Relaxed structures from a DFT study of an O vacancy near the interface of SiO2 on Si0.5Ge0.5(001) strained to Si

They can include metastable forms and reference structures, such as a clean host or a free molecule. Learned potentials proposed many of the starting structures, and made any amorphous part.

A periodic cell (Ge44H6O68Si89, charge +2, net moment 2 μB), relaxed in r2SCAN:
207
Lattice="10.8886 0 0 0 10.8886 0 0.5626 0.159 30.5215" pbc="T T T"
O 2.876 8.167 0.138
O 8.398 2.669 0.252
Si 4.415 4.135 0.626
Si 1.71 7.085 0.578
Si 3.954 9.324 0.614
Si 1.334 1.234 0.695
Si 7.507 7.345 0.744
Si 9.146 9.098 0.729
Si 7.307 1.54 0.757
Si 9.476 3.782 0.82
Si 2.821 5.396 1.868
Ge 5.634 8.227 1.936
Ge 5.73 2.785 2.048
Si 8.327 5.494 1.981
Ge 0.145 8.228 1.955
Si 2.83 10.882 1.999
Si 8.302 10.817 2.117
Ge 0.132 2.636 2.167
Ge 4.217 6.771 3.296
Ge 4.228 1.388 3.357
Si 1.546 4.089 3.385
Ge 9.719 6.793 3.416
Si 1.497 9.555 3.409
Ge 9.639 1.273 3.543
Si 7.03 4.16 3.451
Si 6.889 9.555 3.472
Si 2.88 8.178 4.743
Si 2.894 2.767 4.791
Ge 0.177 5.398 4.846
Ge 5.568 5.438 4.826
Si 8.311 8.192 4.793
Si 8.327 2.767 4.852
Ge 0.155 10.808 4.926
Ge 5.54 10.898 4.868
Ge 1.55 1.385 6.216
Ge 6.964 1.397 6.237
Si 4.199 4.093 6.225
Si 9.667 4.074 6.246
Ge 1.567 6.819 6.205
Ge 6.975 6.828 6.216
Si 4.157 9.518 6.208
Si 9.613 9.491 6.262
Si 2.868 5.428 7.643
Si 8.302 5.413 7.622
Ge 0.147 8.17 7.643
Ge 5.571 8.217 7.632
Si 2.841 10.858 7.631
Si 8.287 10.871 7.646
Ge 0.156 2.745 7.665
Ge 5.583 2.776 7.656
Ge 4.174 1.37 9.011
Si 1.54 4.088 9.047
Ge 9.64 6.776 9.03
Si 1.505 9.533 9.038
Si 6.938 9.555 9.046
Ge 9.627 1.358 9.059
Si 6.979 4.102 9.051
Ge 4.195 6.821 9.052
Si 8.284 8.177 10.399
Si 2.876 2.753 10.451
Si 8.295 2.761 10.475
Ge 5.594 5.431 10.464
Ge 11.022 5.389 10.456
Si 2.841 8.214 10.458
Ge 11.017 10.849 10.472
Ge 5.54 10.898 10.451
Ge 1.545 1.363 11.847
Ge 1.52 6.788 11.846
Si 9.584 9.494 11.809
Ge 6.899 1.413 11.869
Si 4.208 4.096 11.855
Si 9.648 4.074 11.884
Ge 6.986 6.824 11.867
Si 4.152 9.582 11.856
Ge 10.935 8.126 13.21
Ge 5.559 8.248 13.206
Si 8.209 10.817 13.169
Ge 11.05 2.725 13.266
Si 2.887 5.42 13.258
Si 8.32 5.426 13.287
Si 2.841 10.897 13.326
Ge 5.548 2.819 13.357
Ge 9.579 1.258 14.512
Si 1.573 4.071 14.649
Ge 4.222 6.868 14.631
Si 1.422 9.458 14.557
Si 7 4.157 14.743
Si 6.904 9.545 14.656
Ge 4.146 1.435 14.792
Ge 9.618 6.785 14.758
Si 10.899 10.728 15.878
Si 8.367 2.683 15.977
Si 2.749 8.182 15.983
Ge 11.104 5.378 16.074
Ge 5.756 5.696 16.111
Si 8.248 8.246 16.085
Ge 5.626 10.949 16.114
Si 2.995 2.998 16.231
O 1.041 0.902 16.579
Si 10.063 3.626 17.277
Si 3.946 9.709 17.254
Si 7.301 1.191 17.416
Si 4.185 4.605 17.384
Si 1.769 6.573 17.404
Si 9.406 9.757 17.4
Si 0.784 2.001 17.743
O 2.28 2.646 17.724
Ge 6.896 7.163 17.74
O 3.018 5.643 17.927
O 8.371 10.936 17.93
H 3.075 10.636 18.032
H 9.622 4.064 18.615
O 6.76 2.019 18.717
O 4.963 4.001 18.687
O 0.99 7.129 18.728
Si 5.322 8.637 18.709
O 9.942 8.961 18.741
O 11.238 1.172 19.067
Si 6.279 3.404 19.404
O 7.495 4.489 19.452
Si 10.558 7.655 19.491
O 9.445 6.466 19.632
Si 7.857 6.065 19.695
O 5.947 9.787 19.723
O 4.448 7.643 19.801
Si 10.953 1.161 20.651
O 5.845 3.062 20.909
O 9.361 1.06 20.999
O 11.073 8.105 20.961
O 0.679 2.525 21.236
O 7.338 6.38 21.249
Si 5.721 10.361 21.214
O 4.724 0.717 21.346
Si 4.147 7.927 21.306
O 0.762 10.713 21.275
O 3.28 2.859 21.587
Si 4.761 2.285 21.801
Si 11.003 9.384 21.948
O 7.112 10.71 21.885
O 2.992 7.153 21.98
O 4.914 9.106 22.011
O 1.628 4.84 22.052
Si 8.655 0.18 22.17
Si 1.805 3.208 22.154
O 9.445 9.663 22.284
Si 7.882 5.777 22.713
Si 2.365 5.954 22.934
O 7.04 4.452 23.145
O 5.276 2.461 23.324
O 0.925 9.06 23.302
O 8.744 0.987 23.549
O 1.568 2.655 23.645
O 3.675 5.314 23.615
O 7.712 6.905 23.902
O 1.435 6.623 24.044
Si 6.274 3.44 24.158
H 2.015 3.059 24.397
Si 0.723 8.007 24.516
O 10.062 7.698 24.733
Si 8.157 1.18 25.038
O 7.264 2.526 25.038
O 5.421 4.322 25.209
Si 4.024 5.107 25.19
Si 8.626 7.19 25.233
O 7.266 10.762 25.427
O 2.799 4.206 25.77
O 4.121 6.551 25.879
O 1.375 8.572 25.856
O 9.414 1.397 26.027
O 8.776 5.78 26.029
O 8.014 8.339 26.196
O 5.494 8.819 26.219
Si 6.94 9.534 26.441
H 2.85 10.569 26.352
O 0.828 2.685 26.647
Si 4.614 7.66 26.955
Si 2.192 9.416 26.974
Si 10.233 2.219 27.148
Si 2.102 3.569 27.096
O 9.422 3.586 27.492
Si 9.033 5.164 27.507
O 3.315 8.395 27.584
O 3.199 2.626 27.806
O 5.347 4.179 27.932
O 6.969 10.168 27.935
O 1.7 4.781 28.073
O 5.497 6.858 28.058
O 1.161 9.942 28.106
O 10.251 6.023 28.178
O 5.453 1.47 28.252
O 10.433 1.188 28.386
O 7.676 5.34 28.361
Si 4.634 2.837 28.515
Si 6.092 5.457 28.621
Si 6.206 0.236 28.995
Si 0.645 5.527 29.042
Si 11.062 10.754 29.094
O 9.928 9.741 29.675
O 1.452 6.725 29.77
H 7.767 7.282 29.835
O 5.127 10.225 29.809
O 7.293 0.906 29.98
O 4.45 3.136 30.101
O 10.964 4.462 30.107
H 2.447 2.262 30.177
O 5.81 5.379 30.224
O 0.955 0.303 30.438

A periodic cell (Ge44H6O68Si89, charge +1, net moment 1 μB), relaxed in r2SCAN:
207
Lattice="10.8886 0 0 0 10.8886 0 0.5626 0.159 30.5215" pbc="T T T"
O 2.849 8.165 0.111
O 8.358 2.674 0.251
Si 4.386 4.155 0.628
Si 1.673 7.093 0.555
Si 3.931 9.324 0.582
Si 1.308 1.234 0.672
Si 7.268 1.541 0.748
Si 7.497 7.347 0.748
Si 9.132 9.11 0.721
Si 9.426 3.794 0.823
Si 2.785 5.404 1.86
Ge 5.611 8.229 1.92
Ge 5.708 2.797 2.045
Si 8.3 5.498 2.001
Ge 0.129 8.236 1.952
Si 2.809 10.878 1.978
Ge 0.102 2.635 2.144
Si 8.276 10.822 2.108
Ge 4.214 1.378 3.346
Ge 4.202 6.766 3.287
Si 1.528 4.076 3.376
Ge 9.716 6.788 3.418
Si 1.494 9.55 3.407
Ge 9.625 1.268 3.536
Si 7.014 4.152 3.464
Si 6.876 9.545 3.465
Si 2.878 8.171 4.741
Si 2.884 2.757 4.783
Ge 0.174 5.387 4.846
Ge 5.553 5.434 4.827
Si 8.306 8.185 4.792
Si 8.323 2.758 4.855
Ge 0.149 10.805 4.918
Ge 5.533 10.889 4.864
Ge 1.554 1.368 6.217
Ge 6.969 1.378 6.239
Si 4.199 4.074 6.225
Ge 1.576 6.801 6.206
Ge 6.98 6.811 6.217
Si 4.165 9.5 6.213
Si 9.672 4.057 6.251
Si 9.62 9.477 6.261
Si 2.879 5.409 7.649
Si 8.311 5.396 7.627
Ge 0.158 8.155 7.643
Ge 5.584 8.199 7.64
Si 2.85 10.841 7.635
Ge 0.167 2.728 7.671
Ge 5.592 2.76 7.658
Si 8.3 10.853 7.65
Ge 4.197 1.342 9.017
Ge 9.664 6.751 9.033
Si 1.524 9.508 9.046
Ge 9.648 1.331 9.069
Si 1.562 4.062 9.055
Si 6.997 4.076 9.059
Ge 4.22 6.789 9.063
Si 6.963 9.529 9.054
Si 8.315 8.15 10.41
Si 2.904 2.726 10.461
Si 8.319 2.735 10.486
Ge 5.62 5.398 10.487
Ge 11.051 5.367 10.466
Si 2.87 8.189 10.466
Ge 11.041 10.823 10.489
Ge 5.569 10.873 10.462
Si 9.619 9.456 11.83
Ge 1.586 1.328 11.862
Ge 6.932 1.38 11.886
Si 4.244 4.045 11.881
Si 9.685 4.043 11.89
Ge 1.564 6.756 11.856
Ge 7.026 6.791 11.881
Si 4.191 9.547 11.868
Ge 10.988 8.093 13.232
Ge 5.604 8.216 13.226
Si 8.238 10.778 13.19
Ge 11.096 2.699 13.279
Si 2.935 5.39 13.275
Si 8.365 5.391 13.303
Si 2.89 10.863 13.346
Ge 5.581 2.762 13.399
Ge 9.634 1.214 14.509
Si 1.495 9.412 14.582
Si 1.625 4.04 14.665
Ge 4.293 6.817 14.654
Si 6.94 9.509 14.693
Si 7.046 4.118 14.757
Ge 9.676 6.746 14.772
Ge 4.2 1.355 14.854
Si 10.967 10.694 15.881
Si 8.408 2.623 15.971
Si 2.833 8.135 16.008
Ge 11.158 5.341 16.106
Ge 5.848 5.676 16.148
Si 8.306 8.207 16.092
Si 3.06 2.969 16.247
Ge 5.639 10.837 16.221
O 1.104 0.884 16.566
Si 10.097 3.576 17.271
Si 7.354 1.132 17.43
Si 4.274 4.567 17.403
Si 1.853 6.533 17.419
Si 4.016 9.539 17.429
Si 9.477 9.718 17.395
Si 0.835 1.972 17.74
O 2.325 2.632 17.727
Ge 7 7.143 17.78
O 3.101 5.6 17.933
O 8.451 10.897 17.926
H 3.095 10.499 18.101
H 9.643 3.994 18.609
O 6.865 1.999 18.715
O 5.055 3.95 18.69
O 1.114 7.135 18.732
O 10.028 8.915 18.714
Si 5.413 8.492 18.953
O 0.396 1.143 19.056
Si 6.363 3.359 19.434
O 7.567 4.454 19.512
Si 10.67 7.635 19.491
O 9.606 6.401 19.579
Si 8.016 6.018 19.702
O 6 9.806 19.766
O 4.938 7.433 20.118
Si 11.003 1.232 20.646
O 5.898 2.961 20.909
O 11.152 8.14 20.949
O 9.413 1.19 20.996
O 0.73 2.634 21.129
O 7.636 6.404 21.246
Si 5.745 10.343 21.283
O 0.78 10.791 21.31
O 4.667 0.655 21.375
O 3.308 2.882 21.477
Si 4.742 2.229 21.765
Si 4.878 7.523 21.762
O 7.121 10.957 21.828
O 1.756 4.971 21.872
Si 11.001 9.434 21.909
Si 1.859 3.343 22.034
Si 8.68 0.252 22.107
O 3.315 7.215 22.106
O 9.408 9.695 22.091
O 5.223 9.077 22.157
Si 6.748 6.259 22.624
Si 2.479 6.048 22.841
O 6.684 4.684 23.069
O 5.188 2.466 23.305
O 0.799 9.129 23.332
O 1.563 2.84 23.538
O 8.855 0.909 23.564
O 3.607 5.2 23.647
O 1.437 6.659 23.907
O 7.468 7.026 23.884
Si 6.159 3.512 24.073
H 1.997 3.249 24.293
Si 0.618 7.953 24.428
O 9.955 7.56 24.541
O 7.323 2.646 24.785
Si 8.122 1.247 24.953
Si 8.498 7.23 25.125
Si 3.965 5.075 25.21
O 5.337 4.239 25.269
O 7.147 10.892 25.386
O 2.723 4.232 25.826
O 4.12 6.55 25.839
O 1.161 8.444 25.861
O 9.299 1.458 26.041
O 8.615 5.86 26.009
O 8.021 8.47 26.075
H 2.647 10.489 26.125
O 5.47 8.842 26.194
Si 6.9 9.613 26.364
O 0.752 2.696 26.669
Si 4.562 7.69 26.903
Si 2.044 9.37 26.857
Si 10.141 2.262 27.148
Si 2.026 3.574 27.124
O 9.349 3.65 27.469
Si 8.94 5.227 27.466
O 3.23 8.421 27.475
O 3.127 2.638 27.847
O 5.263 4.218 27.947
O 6.936 10.216 27.881
O 1.083 9.974 28.021
O 1.618 4.785 28.103
O 10.177 6.067 28.14
O 5.407 6.902 28.057
O 5.407 1.5 28.248
O 10.342 1.216 28.385
O 7.598 5.384 28.355
Si 4.576 2.859 28.522
Si 6.014 5.503 28.615
Si 6.173 0.255 28.962
Si 0.557 5.567 29.025
Si 11.014 10.777 29.046
O 9.907 9.754 29.67
O 1.381 6.757 29.759
H 7.77 7.265 29.84
O 5.107 10.222 29.777
O 7.252 0.911 29.969
O 4.431 3.143 30.117
O 10.866 4.521 30.104
H 2.439 2.293 30.195
O 5.751 5.418 30.225
O 0.957 0.317 30.368

A periodic cell (Ge44H6O68Si89), relaxed in r2SCAN:
207
Lattice="10.8886 0 0 0 10.8886 0 0.5626 0.159 30.5215" pbc="T T T"
O 2.847 8.17 0.109
O 8.353 2.682 0.249
Si 4.38 4.164 0.646
Si 1.668 7.104 0.569
Si 3.924 9.331 0.595
Si 1.305 1.251 0.691
Si 9.13 9.121 0.737
Si 7.262 1.554 0.76
Si 9.416 3.804 0.834
Si 7.495 7.363 0.759
Si 2.775 5.411 1.863
Ge 5.605 8.241 1.927
Si 8.294 5.509 2.005
Ge 0.128 8.246 1.96
Si 2.802 10.886 1.985
Ge 5.706 2.81 2.054
Si 8.266 10.833 2.111
Ge 0.089 2.647 2.155
Ge 4.195 6.773 3.297
Ge 4.208 1.388 3.355
Si 1.52 4.086 3.388
Ge 9.709 6.798 3.427
Si 1.488 9.561 3.423
Ge 9.614 1.275 3.549
Si 7.011 4.165 3.48
Si 6.87 9.556 3.476
Si 2.872 8.181 4.74
Si 2.879 2.767 4.783
Ge 5.544 5.441 4.831
Si 8.3 8.196 4.79
Si 8.317 2.768 4.856
Ge 0.165 5.398 4.851
Ge 0.141 10.816 4.921
Ge 5.526 10.899 4.868
Ge 1.547 1.382 6.224
Ge 6.962 1.392 6.247
Si 4.189 4.082 6.235
Ge 1.569 6.815 6.212
Ge 6.972 6.824 6.221
Si 4.155 9.509 6.22
Si 9.663 4.066 6.26
Si 9.611 9.486 6.268
Si 2.869 5.419 7.644
Si 8.3 5.406 7.621
Ge 0.149 8.168 7.639
Ge 5.579 8.211 7.636
Si 2.839 10.851 7.628
Si 8.291 10.863 7.645
Ge 0.161 2.741 7.669
Ge 5.584 2.771 7.656
Ge 4.187 1.35 9.018
Ge 9.654 6.76 9.033
Si 1.515 9.521 9.048
Ge 9.64 1.341 9.068
Si 1.553 4.075 9.059
Si 6.989 4.088 9.062
Ge 4.211 6.799 9.063
Si 6.956 9.542 9.057
Si 8.308 8.161 10.4
Si 2.896 2.736 10.45
Si 8.312 2.746 10.475
Ge 5.61 5.408 10.479
Ge 11.04 5.376 10.459
Si 2.863 8.201 10.454
Ge 11.031 10.833 10.482
Ge 5.559 10.882 10.454
Ge 1.554 6.77 11.85
Si 9.609 9.467 11.826
Ge 1.577 1.341 11.858
Ge 6.925 1.39 11.881
Si 4.233 4.056 11.877
Si 9.675 4.053 11.889
Ge 7.017 6.803 11.875
Si 4.182 9.556 11.865
Ge 10.98 8.106 13.22
Ge 5.597 8.228 13.213
Si 8.229 10.789 13.181
Ge 11.088 2.711 13.267
Si 2.924 5.402 13.261
Si 8.354 5.401 13.291
Si 2.88 10.872 13.334
Ge 5.572 2.773 13.386
Ge 9.628 1.223 14.502
Ge 4.284 6.829 14.643
Si 1.484 9.424 14.576
Si 1.615 4.054 14.658
Si 7.037 4.127 14.748
Si 6.93 9.52 14.685
Ge 4.191 1.366 14.845
Ge 9.665 6.758 14.761
Si 10.957 10.704 15.873
Si 8.398 2.634 15.959
Si 2.825 8.145 15.997
Ge 11.146 5.355 16.094
Ge 5.836 5.683 16.135
Si 8.296 8.217 16.081
Si 3.05 2.979 16.232
Ge 5.63 10.849 16.21
O 1.095 0.884 16.575
Si 10.088 3.587 17.257
Si 7.345 1.142 17.417
Si 4.262 4.577 17.39
Si 1.843 6.543 17.405
Si 4.008 9.549 17.42
Si 9.465 9.728 17.382
Si 0.826 1.988 17.731
O 2.317 2.645 17.718
Ge 6.987 7.152 17.769
O 3.09 5.609 17.928
O 8.441 10.908 17.923
H 3.09 10.506 18.101
H 9.633 4.001 18.598
O 6.857 2.009 18.709
O 5.041 3.961 18.683
O 1.106 7.146 18.724
O 10.016 8.928 18.709
Si 5.403 8.5 18.942
O 0.393 1.173 19.061
Si 6.351 3.369 19.421
O 7.554 4.465 19.513
Si 10.66 7.645 19.477
O 9.596 6.411 19.574
Si 8.003 6.032 19.69
O 5.993 9.81 19.767
O 4.926 7.446 20.117
Si 10.99 1.245 20.646
O 5.884 2.969 20.899
O 11.141 8.146 20.94
O 9.4 1.198 20.995
O 0.71 2.641 21.156
O 7.63 6.415 21.241
Si 5.734 10.35 21.278
O 0.764 10.799 21.306
O 4.656 0.662 21.375
O 3.294 2.886 21.476
Si 4.732 2.238 21.757
Si 4.871 7.532 21.758
O 7.107 10.967 21.831
O 1.746 4.977 21.884
Si 10.987 9.439 21.898
Si 1.851 3.349 22.046
Si 8.668 0.258 22.103
O 3.31 7.22 22.11
O 9.393 9.699 22.081
O 5.212 9.086 22.158
Si 6.745 6.27 22.618
Si 2.473 6.056 22.848
O 6.678 4.694 23.064
O 5.179 2.478 23.297
O 0.784 9.136 23.324
O 8.85 0.908 23.563
O 1.569 2.849 23.554
O 3.599 5.207 23.654
O 1.433 6.673 23.912
O 7.463 7.034 23.883
Si 6.153 3.521 24.067
H 2.007 3.262 24.305
Si 0.609 7.967 24.427
O 9.947 7.568 24.543
O 7.318 2.651 24.772
Si 8.119 1.255 24.953
Si 8.489 7.239 25.128
Si 3.963 5.083 25.217
O 5.335 4.245 25.266
O 7.143 10.903 25.391
O 2.722 4.242 25.836
O 4.123 6.56 25.837
O 1.153 8.467 25.855
O 9.3 1.476 26.032
O 8.607 5.87 26.012
O 8.012 8.481 26.075
H 2.648 10.499 26.134
O 5.463 8.854 26.201
Si 6.893 9.625 26.374
O 0.747 2.712 26.677
Si 4.557 7.699 26.91
Si 2.037 9.383 26.862
Si 2.022 3.587 27.138
Si 10.136 2.273 27.151
O 9.337 3.659 27.465
Si 8.933 5.238 27.472
O 3.219 8.424 27.471
O 3.122 2.649 27.856
O 5.257 4.227 27.948
O 6.931 10.229 27.887
O 1.073 9.985 28.02
O 1.614 4.801 28.109
O 10.174 6.075 28.138
O 5.4 6.909 28.06
O 5.398 1.506 28.248
O 10.331 1.22 28.379
O 7.589 5.394 28.355
Si 4.574 2.867 28.533
Si 6.006 5.51 28.626
Si 6.165 0.266 28.975
Si 0.55 5.579 29.039
Si 11.01 10.789 29.056
O 9.907 9.767 29.679
O 1.371 6.77 29.767
H 7.768 7.286 29.849
O 5.1 10.229 29.782
O 7.244 0.93 29.972
O 4.437 3.151 30.123
O 10.853 4.526 30.104
H 2.441 2.318 30.223
O 5.743 5.426 30.23
O 0.963 0.344 30.358

A periodic cell (Ge44H6O68Si89), relaxed in r2SCAN:
207
Lattice="10.8886 0 0 0 10.8886 0 0.5626 0.159 30.5215" pbc="T T T"
O 2.877 8.169 0.118
O 8.378 2.681 0.245
Si 4.4 4.153 0.633
Si 1.701 7.1 0.578
Si 3.957 9.327 0.6
Si 1.337 1.238 0.688
Si 9.154 9.116 0.733
Si 7.288 1.55 0.755
Si 9.445 3.798 0.831
Si 7.515 7.36 0.757
Si 2.798 5.4 1.863
Ge 5.628 8.232 1.935
Ge 5.722 2.8 2.047
Si 8.314 5.503 1.999
Ge 0.147 8.238 1.96
Si 2.831 10.882 1.988
Si 8.283 10.826 2.109
Ge 0.108 2.63 2.151
Ge 4.209 6.766 3.3
Ge 4.226 1.386 3.361
Si 1.533 4.078 3.386
Ge 9.72 6.795 3.428
Si 1.501 9.56 3.42
Ge 9.625 1.269 3.549
Si 7.021 4.162 3.472
Si 6.884 9.553 3.48
Si 2.877 8.174 4.737
Si 2.887 2.762 4.787
Ge 0.172 5.389 4.849
Ge 5.553 5.432 4.831
Si 8.307 8.19 4.796
Si 8.322 2.762 4.852
Ge 0.148 10.809 4.921
Ge 5.535 10.891 4.873
Ge 1.547 1.378 6.226
Ge 6.966 1.39 6.249
Si 4.193 4.079 6.239
Ge 1.571 6.811 6.212
Ge 6.973 6.819 6.226
Si 4.152 9.502 6.22
Si 9.663 4.061 6.26
Si 9.615 9.483 6.271
Si 2.866 5.415 7.646
Si 8.296 5.397 7.625
Ge 0.148 8.16 7.642
Ge 5.567 8.2 7.639
Si 2.833 10.843 7.63
Si 8.288 10.858 7.648
Ge 0.154 2.733 7.671
Ge 5.583 2.763 7.66
Ge 4.176 1.345 9.018
Ge 9.647 6.755 9.034
Ge 9.63 1.338 9.077
Si 1.542 4.072 9.059
Si 6.981 4.082 9.07
Ge 4.199 6.792 9.076
Si 1.505 9.516 9.055
Si 6.939 9.539 9.053
Si 2.881 2.731 10.449
Si 8.285 8.153 10.39
Si 8.298 2.739 10.489
Ge 5.597 5.394 10.491
Ge 11.026 5.368 10.463
Si 2.845 8.194 10.466
Ge 11.015 10.825 10.49
Ge 5.542 10.877 10.455
Si 9.568 9.464 11.819
Ge 1.559 1.344 11.861
Ge 6.898 1.385 11.891
Si 4.211 4.041 11.887
Si 9.66 4.052 11.9
Ge 1.525 6.765 11.863
Ge 7.004 6.799 11.878
Si 4.165 9.554 11.871
Ge 10.914 8.093 13.213
Ge 5.584 8.224 13.214
Si 8.192 10.776 13.19
Ge 11.069 2.708 13.278
Si 2.904 5.394 13.266
Si 8.332 5.399 13.305
Si 2.857 10.872 13.334
Ge 5.542 2.756 13.41
Ge 9.586 1.225 14.496
Si 1.421 9.429 14.531
Ge 4.268 6.827 14.637
Si 1.6 4.051 14.669
Si 6.9 9.505 14.71
Si 7.006 4.13 14.759
Ge 9.621 6.757 14.798
Ge 4.172 1.332 14.881
Si 2.761 8.147 15.921
Si 10.912 10.702 15.859
Si 8.362 2.631 15.964
Ge 11.134 5.363 16.104
Si 8.236 8.208 16.143
Si 3.032 2.968 16.247
Ge 5.812 5.691 16.157
Ge 5.603 10.794 16.267
O 1.034 0.91 16.539
Si 10.056 3.599 17.247
Si 7.317 1.133 17.426
Si 4.245 4.572 17.401
Si 1.843 6.563 17.399
Si 3.805 9.628 17.363
Si 9.439 9.729 17.397
Si 0.781 1.998 17.712
O 2.28 2.638 17.723
H 2.916 10.724 17.81
O 3.079 5.617 17.928
Ge 6.926 7.133 17.869
O 8.432 10.922 17.939
H 9.615 3.998 18.594
O 6.811 1.996 18.712
O 5.04 3.995 18.71
O 1.124 7.19 18.715
O 4.058 8.685 18.698
O 10.004 8.935 18.721
O 11.229 1.177 19.035
Si 6.343 3.363 19.433
Si 5.464 8.295 19.417
O 7.575 4.425 19.529
O 9.644 6.388 19.542
Si 10.672 7.655 19.472
Si 8.061 5.983 19.692
O 6.097 9.756 19.906
Si 10.983 1.272 20.625
O 5.879 2.969 20.913
O 11.132 8.158 20.944
O 9.402 1.247 21.019
O 0.733 2.664 21.108
O 7.745 6.356 21.259
O 0.759 10.822 21.273
O 4.676 0.647 21.422
Si 5.787 10.362 21.39
O 3.303 2.858 21.511
Si 5.045 7.554 21.699
Si 4.748 2.228 21.788
O 1.808 4.992 21.828
O 7.123 0.164 21.947
O 3.464 7.143 21.89
Si 10.984 9.469 21.88
Si 1.857 3.366 22.023
Si 8.699 0.307 22.144
O 9.391 9.734 22.073
O 5.286 9.092 22.286
Si 6.851 6.242 22.633
Si 2.583 6.082 22.738
O 6.754 4.671 23.089
O 5.209 2.48 23.321
O 0.785 9.202 23.31
O 1.519 2.911 23.533
O 8.939 0.941 23.604
O 3.67 5.245 23.611
O 1.571 6.776 23.783
O 7.582 7.016 23.882
Si 6.192 3.515 24.089
H 1.952 3.325 24.286
Si 0.703 7.999 24.385
O 10.065 7.528 24.565
O 7.342 2.639 24.811
Si 8.17 1.257 24.981
Si 8.593 7.228 25.137
Si 3.99 5.107 25.183
O 5.356 4.258 25.264
O 7.207 10.887 25.391
O 2.734 4.278 25.797
O 4.151 6.574 25.823
O 1.276 8.485 25.806
O 8.676 5.861 26.026
O 9.332 1.474 26.079
O 8.104 8.479 26.069
O 5.544 8.827 26.188
H 2.716 10.541 26.171
Si 6.966 9.607 26.372
O 0.79 2.72 26.664
Si 4.614 7.695 26.901
Si 2.108 9.396 26.859
Si 2.066 3.602 27.11
Si 10.192 2.276 27.173
O 9.396 3.66 27.497
Si 8.989 5.238 27.491
O 3.293 8.444 27.473
O 3.181 2.664 27.803
O 5.337 4.203 27.942
O 6.978 10.212 27.886
O 5.445 6.888 28.047
O 1.105 9.957 28.006
O 1.66 4.796 28.108
O 5.427 1.483 28.242
O 10.226 6.081 28.152
O 10.412 1.226 28.398
O 7.644 5.401 28.37
Si 4.62 2.858 28.513
Si 6.057 5.498 28.624
Si 6.204 0.249 28.97
Si 0.6 5.571 29.045
Si 11.063 10.77 29.055
O 9.943 9.765 29.677
O 1.42 6.762 29.769
H 7.773 7.295 29.849
O 5.144 10.213 29.785
O 7.28 0.926 29.962
O 4.454 3.148 30.101
O 10.898 4.52 30.109
H 2.456 2.311 30.212
O 5.772 5.416 30.226
O 1.029 0.299 30.359
